GGA-PBEsol run on clean Si(111)-2×2 with adatoms, band of the symmetric Ge-H stretch of GeH3 bonded to Si (one mode per cell) at the reacting site after the step GeH4(g) → GeH3* + H* (at an adatom and the nearest rest atom (bare Si and bare Si)), in-plane cell area of 1.5 nm² (remark: not checked against measurements; the product may have lower forms; rough, from few k-points) finished: sum of the two in-plane components of the infrared intensity per cell = 1.3 km/mol